Computed values

crystal, symmetry, case, experiment, functional, formation energy from the elements [eV/atom]
tetragonal TiP, "I41md, no. 109", -, "TiP (hexagonal, P63/mmc): formation enthalpy -283 kJ/mol (298 K)", r2SCAN+rVV10, -1.1
monoclinic Co7Ge2, "C2/m, no. 12", -, -, r²SCAN, 0.0
monoclinic Ta4CuC, "C2/m, no. 12", -, -, r²SCAN, -0.3
CaAlGe3, P-3m1, -, -, r²SCAN, -0.4
triclinic ZnSn2SiO5, "P-1, no. 2", -, -, r2SCAN+rVV10, -1.9
triclinic Au2ScRuO6, "P-1, no. 2", -, -, r²SCAN, -1.3
trigonal Ba2Mn2F11, "P32, no. 145", -, -, r2SCAN+U, -3.3
orthorhombic CoPtGa2O6, "Pcca, no. 54", -, -, r2SCAN+U, -1.6
trigonal Al3C2N, "P3m1, no. 156", -, -, r²SCAN, -0.6
cubic Mo2MnGa, "Fm-3m, no. 225", -, -, PBEsol, 0.2
Cu3ZnO4, P42/mmc, -, -, r2SCAN+rVV10, -1.0
monoclinic GaAlTeSe2, "Cc, no. 9", -, -, r2SCAN+rVV10, -0.7
orthorhombic La2YGaO6, "Cmc21, no. 36", -, -, r²SCAN, -3.4
monoclinic TiV2O4, "P2/m, no. 10", -, -, r2SCAN+U, -2.6
monoclinic TcClF3, "P21/c, no. 14", -, -, r2SCAN+rVV10, -2.0
Cu7ZnO6, C2/m, -, -, r2SCAN+U, -0.8
monoclinic Ba5CuC2O2, "Cm, no. 8", -, -, r²SCAN, -1.1
trigonal Cr5Te8, "P-3m1, no. 164", -, -, r²SCAN, -0.4
Ag2NbO3, P4/mmm, -, -, r²SCAN, -1.6
triclinic Li2Ag2MgBeSi2S8, "P1, no. 1", -, -, r2SCANh, -1.0
orthorhombic SrZr3CS5, "Amm2, no. 38", -, -, r²SCAN, -1.8
orthorhombic BaGa4O7, "Pmn21, no. 31", non-spin-polarized, -, r2SCAN+U, -2.4
orthorhombic NbFe6Ga5, "Cmmm, no. 65", -, -, BEEF-vdW, -0.1
hexagonal Sc2WTe5, "P63/mmc, no. 194", -, -, r2SCAN+rVV10, -0.8